formula; symmetry; method; result
BiIn6La; Cmmm, No. 65; r2SCAN; "mean atoms-in-molecules (AIM) basin volume for La 24.6 Å^3; mean atoms-in-molecules (AIM) basin volume for In 27.8 Å^3; mean atoms-in-molecules (AIM) basin volume for Bi 32.3 Å^3"
Zn6AgCu5; Cmmm, No. 65; r2SCAN; "mean atoms-in-molecules (AIM) basin volume for Cu 12.9 Å^3; mean atoms-in-molecules (AIM) basin volume for Ag 16.8 Å^3; mean atoms-in-molecules (AIM) basin volume for Zn 12.5 Å^3"
CoGaSn; F-43m; r2SCAN; "mean atoms-in-molecules (AIM) basin volume for Co 14.6 Å^3; mean atoms-in-molecules (AIM) basin volume for Ga 15.8 Å^3; mean atoms-in-molecules (AIM) basin volume for Sn 20.3 Å^3"
Al3CuNb12; Pmmm, No. 47; r2SCAN; "mean atoms-in-molecules (AIM) basin volume for Nb 17.8 Å^3; mean atoms-in-molecules (AIM) basin volume for Cu 16.2 Å^3; mean atoms-in-molecules (AIM) basin volume for Al 15.3 Å^3"
CuSc2Ge; P2_1/m, No. 11; r2SCAN; "mean atoms-in-molecules (AIM) basin volume for Sc 12.2 Å^3; mean atoms-in-molecules (AIM) basin volume for Cu 21.8 Å^3; mean atoms-in-molecules (AIM) basin volume for Ge 27.4 Å^3"
TaNb6Pd; I4/mmm; r2SCAN; "mean atoms-in-molecules (AIM) basin volume for Ta 18.7 Å^3; mean atoms-in-molecules (AIM) basin volume for Nb 17.0 Å^3; mean atoms-in-molecules (AIM) basin volume for Pd 20.1 Å^3"
ZnNi2Si; P4/mmm, No. 123; r2SCAN; "mean atoms-in-molecules (AIM) basin volume for Ni 11.7 Å^3; mean atoms-in-molecules (AIM) basin volume for Zn 11.8 Å^3; mean atoms-in-molecules (AIM) basin volume for Si 9.8 Å^3"
C36H12F4N4; P-1, No. 2; r²SCAN+rVV10; "mean atoms-in-molecules (AIM) basin volume for C 9.5 Å^3; mean atoms-in-molecules (AIM) basin volume for H 6.7 Å^3; mean atoms-in-molecules (AIM) basin volume for N 22.9 Å^3; mean atoms-in-molecules (AIM) basin volume for F 14.4 Å^3"
PbPd2Gd2; P4/mbm, No. 127; r2SCAN; "mean atoms-in-molecules (AIM) basin volume for Gd 17.9 Å^3; mean atoms-in-molecules (AIM) basin volume for Pd 24.0 Å^3; mean atoms-in-molecules (AIM) basin volume for Pb 30.7 Å^3"
GaZr2N; P6_3/mmc, No. 194; r2SCAN; "mean atoms-in-molecules (AIM) basin volume for Zr 14.2 Å^3; mean atoms-in-molecules (AIM) basin volume for Ga 23.6 Å^3; mean atoms-in-molecules (AIM) basin volume for N 12.4 Å^3"
2H-CuGaO2; P63/mmc; r2SCAN; "mean atoms-in-molecules (AIM) basin volume for Cu 14.2 Å^3; mean atoms-in-molecules (AIM) basin volume for Ga 6.9 Å^3; mean atoms-in-molecules (AIM) basin volume for O 11.2 Å^3"
InAg4Y5; P4/mmm, No. 123; r2SCAN; "mean atoms-in-molecules (AIM) basin volume for Y 17.4 Å^3; mean atoms-in-molecules (AIM) basin volume for Ag 30.5 Å^3; mean atoms-in-molecules (AIM) basin volume for In 34.6 Å^3"
Fe3P6O20; C222_1, No. 20; r²SCAN+U; "mean atoms-in-molecules (AIM) basin volume for Fe 8.1 Å^3; mean atoms-in-molecules (AIM) basin volume for P 2.8 Å^3; mean atoms-in-molecules (AIM) basin volume for O 16.7 Å^3"
Pb3CaS4; Cmmm, No. 65; r²SCAN+rVV10; "mean atoms-in-molecules (AIM) basin volume for Ca 13.8 Å^3; mean atoms-in-molecules (AIM) basin volume for Pb 24.1 Å^3; mean atoms-in-molecules (AIM) basin volume for S 29.4 Å^3"
KRb2AsF6; Fm-3m, No. 225; r2SCAN; "mean atoms-in-molecules (AIM) basin volume for Rb 28.2 Å^3; mean atoms-in-molecules (AIM) basin volume for K 17.4 Å^3; mean atoms-in-molecules (AIM) basin volume for As 10.6 Å^3; mean atoms-in-molecules (AIM) basin volume for F 17.2 Å^3"
CoMg2BaH8; P-3m1, No. 164; r2SCAN; "mean atoms-in-molecules (AIM) basin volume for Ba 26.7 Å^3; mean atoms-in-molecules (AIM) basin volume for Mg 5.5 Å^3; mean atoms-in-molecules (AIM) basin volume for Co 11.5 Å^3; mean atoms-in-molecules (AIM) basin volume for H 9.2 Å^3"
C12H9ClN4Pt; C2/c, No. 15; r²SCAN+rVV10; "mean atoms-in-molecules (AIM) basin volume for Pt 21.6 Å^3; mean atoms-in-molecules (AIM) basin volume for C 10.4 Å^3; mean atoms-in-molecules (AIM) basin volume for N 10.4 Å^3; mean atoms-in-molecules (AIM) basin volume for H 6.4 Å^3; mean atoms-in-molecules (AIM) basin volume for Cl 36.1 Å^3"
SrZrTaIr2; I-4m2; r2SCAN; "mean atoms-in-molecules (AIM) basin volume for Sr 18.3 Å^3; mean atoms-in-molecules (AIM) basin volume for Zr 14.7 Å^3; mean atoms-in-molecules (AIM) basin volume for Ta 17.6 Å^3; mean atoms-in-molecules (AIM) basin volume for Ir 29.8 Å^3"
RhRuV6; Cmmm, No. 65; r2SCAN; "mean atoms-in-molecules (AIM) basin volume for V 11.2 Å^3; mean atoms-in-molecules (AIM) basin volume for Ru 19.0 Å^3; mean atoms-in-molecules (AIM) basin volume for Rh 19.1 Å^3"
CrAg3F7; Cm, No. 8; r²SCAN+U; "mean atoms-in-molecules (AIM) basin volume for Ag 17.5 Å^3; mean atoms-in-molecules (AIM) basin volume for Cr 7.4 Å^3; mean atoms-in-molecules (AIM) basin volume for F 12.7 Å^3"
TaPdAl2; P4/mmm; r2SCAN; "mean atoms-in-molecules (AIM) basin volume for Ta 20.1 Å^3; mean atoms-in-molecules (AIM) basin volume for Pd 21.5 Å^3; mean atoms-in-molecules (AIM) basin volume for Al 9.9 Å^3"
C12H16ClN3O2S; P-1, No. 2; r²SCAN+rVV10; "mean atoms-in-molecules (AIM) basin volume for C 8.6 Å^3; mean atoms-in-molecules (AIM) basin volume for H 5.5 Å^3; mean atoms-in-molecules (AIM) basin volume for O 17.5 Å^3; mean atoms-in-molecules (AIM) basin volume for N 13.6 Å^3; mean atoms-in-molecules (AIM) basin volume for S 25.6 Å^3; mean atoms-in-molecules (AIM) basin volume for Cl 31.0 Å^3"
VNdO3; P-1, No. 2; r²SCAN+U; "mean atoms-in-molecules (AIM) basin volume for Nd 15.8 Å^3; mean atoms-in-molecules (AIM) basin volume for V 7.6 Å^3; mean atoms-in-molecules (AIM) basin volume for O 12.0 Å^3"
CoAsP; P2_1/c, No. 14; r2SCAN; "mean atoms-in-molecules (AIM) basin volume for Co 10.3 Å^3; mean atoms-in-molecules (AIM) basin volume for As 16.8 Å^3; mean atoms-in-molecules (AIM) basin volume for P 15.2 Å^3"